DFT results

Q: What does WC give for a Zr-for-Ta substitution (site 2 of 4) in Ta4Nb4AsP7 (space group Cm, monoclinic) (1 out of 8)?
A: The mean density of states in a window of roughly ±0.4 eV centred on E_F is 0.358 states/eV per atom.

Task: estimate the DFT-PBEsol result for a neutral S vacancy (next to 2 Ti and 1 Zr) in a sheet of Zr2TiS6 (27-atom simulation cell, with respect to the elemental phases).
Answer: ΔE_f 1.9 eV

Task: estimate the HSEsol result for Ta substituting for In in CuAu-ordered CuInS2 (space group P-4m2) (1 in 8).
Answer: calculated max. energy gap near E_F 1.202 eV and calculated E_LUMO − E_HOMO 0.387 eV
As measured, undoped CuInS2 (chalcopyrite) has a band gap of 1.5 eV (direct, rounded value).

Task: estimate the DFT-HSE06 result for LaCoIrGe2 (space group I-4m2, tetragonal) (remark: doubtful: it includes the strain energy of another functional's geometry).
Answer: E_f -0.7 eV/atom